Computed values

- amorphous Al73Nb27 oxide: r2SCAN+rVV10 (remark: a learned potential made the glass) gravimetric density 3.795 g/cm^3, E 137.138 GPa, cation coordination number (mean) 4.963, bond length averaged over all bonds 1.869 Å, formation energy relative to the pure elements -3.089 eV per atom
- amorphous Ge–Se (34 at.% Ge and 66 at.% Se): r2SCAN+rVV10 (remark: a learned potential made the glass) average Ge Born effective charge Z* 2.36 e, average Se Born effective charge Z* -1.22 e